DFT results

* reaction Ru(EtCp)2* → Ru(EtCp)* + (EtCp)* on Ru(10-11): r2SCAN+rVV10//rev-vdW-DF2 (remark: the same calculation in rev-vdW-DF2 missed its lab check; the saddle is mainly another motion than the bond's breaking) activation energy from the adsorbed reactant 1.42 eV, ETS relative to the gas-phase reactant -0.65 eV
* decomposition of surface-bound CH3C(O)2CHC(CH3)O to surface-bound CH3C(O)2CHC(CH2)O and hydrogen adatom on Mo(111): optB88-vdW//rev-vdW-DF2 (remark: the same calculation in rev-vdW-DF2 missed its lab check) activation energy from the adsorbed reactant 0.24 eV